Calculated properties

alpha-As2Te3 (C2/m), Co on As's site, on the 4i site with 6 Te neighbours at a mean 2.88 Å | DD-RSH-CAM (remark: this charge state isn't settled) | distance from the Co atom to its nearest neighbour, Te (charge -1): 2.77 Å | displacement of the Co atom from the lattice site (charge -1): 0.11 Å